Computed values

Ta4NbC5 in R-3m, neutral Nb vacancy, 40-atom cell
functional: PBEsol
DOS near E_F (about ±0.4 eV): 0.298 states/eV per atom

Rh, (110) film, about 13 Å thick
functional: PBEsol
DOS near E_F (about ±0.2 eV): 1.482 states/eV per atom